GaN, Mn-vacancy pair (Mn_Ga–V_Ga), charge +1, spin 2, about C1 symmetry, nucleus: N with 3 Ga at 1.93 Å, 3.89 Å from the atom with the most spin by DD-PBE0 on HSE06 geometries (remark: a state with opposed spins is lower; the ground state is unsure) → isotropic ¹⁴N hyperfine coupling a 8.39 MHz, axial ¹⁴N hyperfine coupling b (A∥ = a + 2b) 9.11 MHz, quadrupole coupling eQVzz/h of ¹⁴N 3.85 MHz, net spin on the atom (in its Voronoi cell) 0.797 electrons
hexagonal BN, C-C pair (C_B–C_B), at the measured lattice, charge +1, spin 1/2, about C2v symmetry, nucleus: N with 2 C at 1.39 Å and 1 B at 1.52 Å, 1.39 Å from the atom with the most spin by r2SCAN on HSE06 geometries (remark: in a test radical the isotropic part was over 25% off the all-electron value) → isotropic ¹⁴N hyperfine coupling a -11.5 MHz, axial ¹⁴N hyperfine coupling b (A∥ = a + 2b) -2.85 MHz
beta-Si3N4, Si-site Ir (Ir_Si), charge 0, spin 1/2, about Cs symmetry, nucleus: N with 2 Si at 1.73 Å and 1 Ir at 2.03 Å, 2.03 Å from the atom with the most spin by DFT-HSE06 → isotropic ¹⁴N hyperfine coupling a -0.19 MHz, axial ¹⁴N hyperfine coupling b (A∥ = a + 2b) 2.73 MHz, quadrupole coupling eQVzz/h of ¹⁴N -3.32 MHz, field-gradient asymmetry η 0.71, net spin on the atom (in its Voronoi cell) 0.049 electrons, net p spin on the atom (in its PAW sphere) 0.027 electrons
ZrHfO4 (Pc), Al-N pair (Al_Hf–N_O), polar orthorhombic phase, Hf and Zr in alternate (001) planes, charge +3, spin 1/2, on the O site with 2 Hf and 1 Zr at a mean 2.11 Å, about C1 symmetry, nucleus: N with 2 O at 1.32 to 1.34 Å and 1 Al at 1.94 Å, part of the defect and with the most spin by r2SCAN on HSE06 geometries (remark: in a test radical the isotropic part was over 25% off the all-electron value) → isotropic ¹⁴N hyperfine coupling a 54.9 MHz, axial ¹⁴N hyperfine coupling b (A∥ = a + 2b) 35.0 MHz
AlN, Zn-Zn pair (Zn_Al–Zn_Al), charge 0, spin 1, about Cs symmetry, nucleus: N with 3 Al at 1.90 Å and 1 Zn at 2.30 Å, 3.16 Å from the atom with the most spin by DFT-HSE06 (remark: sensitive to the k-mesh) → isotropic ¹⁴N hyperfine coupling a 9.97 MHz, axial ¹⁴N hyperfine coupling b (A∥ = a + 2b) 15.5 MHz, quadrupole coupling eQVzz/h of ¹⁴N 5.43 MHz, field-gradient asymmetry η 0.00, net spin on the atom (in its Voronoi cell) 0.657 electrons, net s spin on the atom (in its PAW sphere) 0.016 electrons
cubic diamond (C), N-Sn pair (N_C–Sn_C), charge 0, spin 1/2, about Cs symmetry, nucleus: N with 2 C at 1.41 Å and 1 Sn at 1.85 Å, part of the defect, 2.01 Å from the atom with the most spin by r2SCAN on HSE06 geometries (remark: in a test radical the isotropic part was over 25% off the all-electron value) → isotropic ¹⁴N hyperfine coupling a 129 MHz, axial ¹⁴N hyperfine coupling b (A∥ = a + 2b) 9.78 MHz